{"compound": "a-InZnO (In:Zn = 1:5)", "system": "Zn atom (neighbours O at 1.94, 1.95 and 2.02 Å; H at 1.77 Å; nearest metal Zn at 2.70 Å; 1.77 Å from the defect) at an O vacancy holding one H (charge +1; as H on metal; the missing O was bonded to 4 Zn; nearest metals Zn at 1.9 Å, Zn at 1.9 Å, Zn at 2.1 Å, Zn at 2.6 Å and Zn at 3.2 Å)", "method": "DFT (r2SCAN)", "remark": "not checked against measurements; a learned potential made the glass; without the cell's charged background, about 0.2 eV higher per unit of positive charge; with the core hole its sign may differ", "Zn 1s binding energy shift in the initial-state approximation, relative to the Zn mean in the pristine film [eV]": 0.95, "defect-induced initial-state shift in the Zn 1s binding energy of the same atom [eV]": 0.99}
{"compound": "amorphous In-Ga-Zn oxide (In:Ga:Zn = 1:3:6)", "system": "Zn atom (neighbours O at 1.96, 1.97, 2.00 and 2.04 Å; nearest metal Zn at 2.68 Å), defect-free, quenched sample 6", "method": "DFT (r2SCAN)", "remark": "not checked against measurements; a learned potential made the glass", "Zn 1s binding energy shift in the initial-state approximation, relative to the Zn mean in the pristine film [eV]": -0.06}
{"compound": "amorphous Ga-Zn oxide (Ga:Zn = 1:1)", "system": "Zn atom (bonded to 4 O; 2.78 Å from the defect) at interstitial H (charge -1; as H on metal; nearest metals Zn at 1.6 Å, Zn at 2.2 Å, Zn at 2.4 Å, Zn at 2.8 Å and Ga at 2.8 Å)", "method": "DFT (r2SCAN)", "remark": "not checked against measurements; a learned potential made the glass; usually not the lowest form at this charge; includes a lasting rearrangement of the glass; without the cell's charged background, about 0.2 eV higher per unit of positive charge; with the core hole its sign may differ", "Zn 1s binding energy shift in the initial-state approximation, relative to the Zn mean in the pristine film [eV]": 0.17, "defect-induced initial-state shift in the Zn 1s binding energy of the same atom [eV]": -0.28}
{"compound": "am-InGaZnO4", "system": "Zn atom (bonded to 6 O; 3.83 Å from the defect) at an O vacancy with one H 2.4 Å away (charge -1; as H on metal; the missing O was bonded to 3 In and 1 Ga; the metals nearest to the vacant site are Ga at 1.4 Å, In at 1.9 Å, In at 2.1 Å, In at 2.5 Å and Ga at 3.4 Å)", "method": "DFT (r2SCAN)", "remark": "not checked against measurements; a learned potential made the glass; it may ionize in a larger cell; metals trap two of the electrons, and in HSE06 such forms are almost never as stable as charge +1; without the cell's charged background, about 0.2 eV higher per unit of positive charge; with the core hole its sign may differ", "Zn 1s binding energy shift in the initial-state approximation, relative to the Zn mean in the pristine film [eV]": -0.18, "defect-induced initial-state shift in the Zn 1s binding energy of the same atom [eV]": 0.02}
{"compound": "a-GaZnO (Ga:Zn = 1:5)", "system": "Zn atom (bonded to 4 O; 3.18 Å from the defect) at interstitial H (charge -1; as H on metal; nearest metals Zn at 1.6 Å, Zn at 1.7 Å, Zn at 2.8 Å, Zn at 3.1 Å and Zn at 3.2 Å)", "method": "DFT (r2SCAN)", "remark": "not checked against measurements; a learned potential made the glass; usually not the lowest form at this charge; includes a lasting rearrangement of the glass; without the cell's charged background, about 0.2 eV higher per unit of positive charge; with the core hole its sign may differ", "Zn 1s binding energy shift in the initial-state approximation, relative to the Zn mean in the pristine film [eV]": -0.18, "defect-induced initial-state shift in the Zn 1s binding energy of the same atom [eV]": -0.09}
{"compound": "a-InZnO (In:Zn = 1:2)", "system": "Zn atom (bonded to 3 O and 1 H; to 4 O without the defect; 1.70 Å from the defect) at an O vacancy holding one H (charge -1; as H on metal; the missing O was bonded to 5 Zn; nearest metals Zn at 1.8 Å, Zn at 1.9 Å, Zn at 2.1 Å, Zn at 2.2 Å and Zn at 2.3 Å)", "method": "DFT (r2SCAN)", "remark": "not checked against measurements; a learned potential made the glass; it may ionize in a larger cell; metals trap two of the electrons, and in HSE06 such forms are almost never as stable as charge +1; without the cell's charged background, about 0.2 eV higher per unit of positive charge; with the core hole its sign may differ", "Zn 1s binding energy shift in the initial-state approximation, relative to the Zn mean in the pristine film [eV]": 0.45, "defect-induced initial-state shift in the Zn 1s binding energy of the same atom [eV]": 0.33}
{"compound": "a-InZnO (In:Zn = 2:1)", "system": "Zn atom (bonded to 4 O; 3.62 Å from the defect) at an O vacancy (charge +2; the missing O was bonded to 3 In; nearest metals In at 2.0 Å, In at 2.3 Å, Zn at 3.3 Å, In at 3.3 Å and In at 3.6 Å)", "method": "DFT (r2SCAN)", "remark": "not checked against measurements; a learned potential made the glass; the structure isn't a minimum in HSE06; includes a lasting rearrangement of the glass; without the cell's charged background, about 0.2 eV higher per unit of positive charge; with the core hole its sign may differ", "Zn 1s binding energy shift in the initial-state approximation, relative to the Zn mean in the pristine film [eV]": -0.01, "defect-induced initial-state shift in the Zn 1s binding energy of the same atom [eV]": -0.32}
{"compound": "a-InGaZnO (In:Ga:Zn = 5:1:6)", "system": "Zn atom (bonded to 3 O and 1 H; to 4 O without the defect; 1.74 Å from the defect) at an O vacancy holding one H (charge +1; as H on metal; the missing O was bonded to 1 In and 2 Zn; nearest metals Zn at 1.9 Å, Zn at 2.0 Å, In at 2.3 Å, Zn at 2.8 Å and Zn at 3.1 Å)", "method": "DFT (r2SCAN)", "remark": "not checked against measurements; a learned potential made the glass; includes a lasting rearrangement of the glass; without the cell's charged background, about 0.2 eV higher per unit of positive charge; with the core hole its sign may differ", "Zn 1s binding energy shift in the initial-state approximation, relative to the Zn mean in the pristine film [eV]": 0.76, "defect-induced initial-state shift in the Zn 1s binding energy of the same atom [eV]": 0.67}
{"compound": "a-InGaZnO (In:Ga:Zn = 1:1:2)", "system": "Zn atom (bonded to 4 O; to 5 O without the defect; 2.56 Å from the defect) at an O vacancy holding two H (charge 0; as two H on metals; the missing O was bonded to 2 In and 2 Zn; nearest metals Zn at 1.8 Å, In at 2.2 Å, In at 2.4 Å, Zn at 2.6 Å and Ga at 3.3 Å)", "method": "DFT (r2SCAN)", "remark": "not checked against measurements; a learned potential made the glass; with the core hole its sign may differ", "Zn 1s binding energy shift in the initial-state approximation, relative to the Zn mean in the pristine film [eV]": 0.66, "defect-induced initial-state shift in the Zn 1s binding energy of the same atom [eV]": 0.25}
{"compound": "amorphous In-Ga-Zn oxide (In:Ga:Zn = 2:1:2)", "system": "Zn atom (neighbours O at 1.95, 1.97, 2.03 and 2.07 Å; nearest metal Zn at 2.88 Å; 2.66 Å from the defect) at interstitial H (charge +1; as a hydroxyl; nearest metals In at 2.6 Å, Zn at 2.7 Å, In at 2.7 Å, Ga at 2.7 Å and In at 3.0 Å)", "method": "DFT (r2SCAN)", "remark": "not checked against measurements; a learned potential made the glass; without the cell's charged background, about 0.2 eV higher per unit of positive charge; with the core hole its sign may differ", "Zn 1s binding energy shift in the initial-state approximation, relative to the Zn mean in the pristine film [eV]": 0.53, "defect-induced initial-state shift in the Zn 1s binding energy of the same atom [eV]": 0.50}
{"compound": "a-GaZnO (Ga:Zn = 1:2)", "system": "Zn atom (bonded to 4 O; 3.55 Å from the defect) at interstitial H (charge -1; as a hydroxyl; nearest metals Zn at 2.4 Å, Ga at 2.6 Å, Zn at 2.6 Å, Ga at 2.6 Å and Zn at 3.0 Å)", "method": "DFT (r2SCAN)", "remark": "not checked against measurements; a learned potential made the glass; metals trap two of the electrons, and in HSE06 such forms are almost never as stable as charge +1; without the cell's charged background, about 0.2 eV higher per unit of positive charge; with the core hole its sign may differ", "Zn 1s binding energy shift in the initial-state approximation, relative to the Zn mean in the pristine film [eV]": -0.06, "defect-induced initial-state shift in the Zn 1s binding energy of the same atom [eV]": 0.06}
{"compound": "a-GaZnO (Ga:Zn = 2:1)", "system": "Zn atom (bonded to 4 O; 3.61 Å from the defect) at an O vacancy (charge 0; the missing O was bonded to 2 Ga and 1 Zn; nearest metals Ga at 1.7 Å, Zn at 1.7 Å, Ga at 2.4 Å, Ga at 3.2 Å and Ga at 3.5 Å)", "method": "DFT (r2SCAN)", "remark": "not checked against measurements; a learned potential made the glass; with the core hole its sign may differ", "Zn 1s binding energy shift in the initial-state approximation, relative to the Zn mean in the pristine film [eV]": -0.63, "defect-induced initial-state shift in the Zn 1s binding energy of the same atom [eV]": -0.03}
{"compound": "amorphous In-Zn oxide (In:Zn = 1:3)", "system": "Zn atom (bonded to 4 O; 3.91 Å from the defect) at interstitial H (charge -1; as H on metal; nearest metals Zn at 1.6 Å, Zn at 1.7 Å, Zn at 2.0 Å, Zn at 2.6 Å and Zn at 3.4 Å)", "method": "DFT (r2SCAN)", "remark": "not checked against measurements; a learned potential made the glass; usually not the lowest form at this charge; without the cell's charged background, about 0.2 eV higher per unit of positive charge; with the core hole its sign may differ", "Zn 1s binding energy shift in the initial-state approximation, relative to the Zn mean in the pristine film [eV]": 0.27, "defect-induced initial-state shift in the Zn 1s binding energy of the same atom [eV]": 0.13}
{"compound": "a-InZnO (In:Zn = 1:1)", "system": "Zn atom (neighbours O at 1.89, 1.93, 1.99 and 2.07 Å; nearest metal Zn at 2.82 Å; 2.58 Å from the defect) at interstitial H (charge +1; as a hydroxyl; nearest metals Zn at 2.3 Å, Zn at 2.3 Å, Zn at 2.6 Å, Zn at 2.9 Å and In at 3.0 Å)", "method": "DFT (r2SCAN)", "remark": "not checked against measurements; a learned potential made the glass; without the cell's charged background, about 0.2 eV higher per unit of positive charge; with the core hole its sign may differ", "Zn 1s binding energy shift in the initial-state approximation, relative to the Zn mean in the pristine film [eV]": 0.18, "defect-induced initial-state shift in the Zn 1s binding energy of the same atom [eV]": 0.24}